Compound	Space group	Case	Theory	Remark	Defect formation energy [eV]
Sn4Pb2S3Se3	Pm	neutral selenium-on-lead antisite (next to 5 S and 1 Se), 24-atom host supercell, chemical potentials taken from the elemental phases	AM05	doubtful: it includes the strain energy of another functional's geometry	2.04
AlGa3P2As2	P3m1	neutral aluminum interstitial, 32-atom host supercell, chemical potentials taken from the elemental phases	r2SCAN	doubtful: it includes the strain energy of another functional's geometry	2.79
monoclinic ZrO2	P21/c	neutral Zr vacancy, 24-atom cell, Zr-rich	r2SCAN	-	17.27
Pt5S2Se8	P1	neutral S vacancy (site 2 of 2), 30-atom cell, from the pure elements	PET-MAD-S 1.6 (machine-learned potential)	doubtful: it includes the strain energy of another functional's geometry	2.11
Sr3SeTe2	P-6m2	neutral vacant strontium site (next to 6 Te), 24-atom host supercell, chemical potentials taken from the elemental phases	r2SCAN	-	6.10
iron mononitride	I-4m2	neutral interstitial boron, +2.4% biaxial (001) strain, 32-atom supercell, Fe-rich conditions	PET-OMat-S (machine-learned potential)	-	0.83
InAl2Y3N6	P31m	neutral vacant aluminum site, 36-atom host supercell, chemical potentials taken from the elemental phases	MACE-MPA-0 (machine-learned potential)	-	6.15
Hf2MgN3I	P4/mmm	neutral nitrogen interstitial, 28-atom host supercell, chemical potentials taken from the elemental phases	r2SCAN	-	1.88